Crystal; Symmetry; Case; Theory; Remark; Lowest optical phonon frequency at Γ (imaginary shown as negative) [1/cm]
Ge₂Ni₂PtTi; P4mm, no. 99; -; HSE06; -; 55.75
AuCo₂CuSn₄; P3̄m1, no. 164; -; PBEsol; -; 69.77
CoMo₃Pt₄; Cmm2, no. 35; -; PBEsol; -; 83.66
Mg₂Pb₅S₅Se₂; R3m, no. 160; -; PET-OMAD-S (machine-learned potential); -; 27.15
Co₃MnPd₂; C2/m, no. 12; -; HSE06; -; 107.1
Ir₃MoNb₄; I4/mmm, no. 139; -; PET-OMat-S (machine-learned potential); -; -89.08
AuCo₂CuPt₄; P4mm, no. 99; -; EAM (force field); -; 42.13
InCuSSe; C2/m; -; PET-OMAD-S (machine-learned potential); -; 14.87
MgGa2Se4; P-42m; -; PET-OMat-S (machine-learned potential); -; 78.45
Ir₇Pt; Fmm2, no. 42; -; PET-OMat-S (machine-learned potential); -; 84.86
LaAlOSe2; P4/nmm; -; MACE-MPA-0 (machine-learned potential); -; -182.5
AgLa₄PdSn₈; Cm, no. 8; -; MACE-MPA-0 (machine-learned potential); -; 13.88
ordered In₀.₆₂₅Al₀.₃₇₅As₀.₆₂₅Sb₀.₃₇₅; R3m, no. 160; -; PET-OMAD-S (machine-learned potential); -; 21.01
Sc4Al3Ge; Pmm2; -; MACE-MPA-0 (machine-learned potential); -; 75.92
C₆H₂B₂Cl₂O₄; P1̄, no. 2; 4 GPa; HSE06+D3(BJ); -; 92.64
Ta₄V₅; P3̄m1, no. 164; -; HSE06; doubtful: it relaxed to a cell whose proportions differ from the given one's by over 8%; 53.61